[PBEsol on HSE06 geometries] α-Al2O3 (space group R-3c), Be on Al's site, charge +2, spin 3/2, about C3 symmetry, nucleus: Al with 6 O at 1.85 to 1.97 Å, 1.92 Å from the atom with the most spin, mean of 3 alike (remark: the sign means little, as η is near 1): ²⁷Al nuclear quadrupole coupling constant (NQCC) = -2.49 MHz
[r2SCAN on HSE06 geometries] 2H-aluminium nitride, Cr_Al, charge -2, spin 5/2, about C3v symmetry, nucleus: Al with 4 N at 1.88 to 1.89 Å, 5.1 Å from the atom with the most spin: ²⁷Al nuclear quadrupole coupling constant (NQCC) = -0.49 MHz, N↑ − N↓ in the atom's Voronoi cell = 0.004 electrons